| Compound | Case | Theory | Effective coordination number of Hf | Mean bond length of Hf [Å] | Effective coordination number of N | Mean bond length of N [Å] |
|---|---|---|---|---|---|---|
| B3-type Al0.75Sc0.25N with cation-site occupancies of 4.17% Mg and 4.17% Hf | relaxed lattice parameters and positions (zero stress), one Al32Sc12Hf2Mg2N48 SQS, no configurational averaging | r²SCAN+rVV10 | 4.0 | 2.043 | 3.8 | 1.947 |